First-principles data

crystal; space group; theory; ε′(633 nm); imaginary dielectric function ε_2(633 nm)
Ni2FeAl; Fm-3m; r²SCAN; 4.2; 20
P2 Ti1; I4/mcm; r²SCAN; 17; 19
Ga3 Ir2 Ni1; P4/mmm; r²SCAN; -2.1; 15
Fe6 La1 Si6; P6/mmm; r²SCAN; 8.2; 19
Ag1 Se4 Te2; P-1; r2SCAN+rVV10; 14; 29
Au2 Ca1 Ga1 Ge1; P4/nmm; r²SCAN; -3.8; 14
Al1 Ba2 Mg1 Pd2; Ibam; r2SCAN+rVV10; -8.3; 12
Sc2Rh2Zn15; R-3m; r²SCAN; -8.7; 16
Bi1 Sn2 Y1; P4/mmm; r2SCAN+rVV10; -15; 26
LaSc2Pt4Al; R-3m; r²SCAN; -13; 23
In1 La6 Pt2; C2/m; r²SCAN; -5.5; 23
Al2 Ba1 Ir2; P4/nmm; r²SCAN; 0.92; 22
Cu1 In1 Zr2; I4/mmm; r²SCAN; 0.34; 16
Au1 Hf3 Ru2; P4/mmm; r²SCAN; -0.15; 17
B3 Be1 W4; Pmm2; r²SCAN; -4.8; 19
Al4 Pd1 Ti3; P4/mmm; r²SCAN; -1.6; 18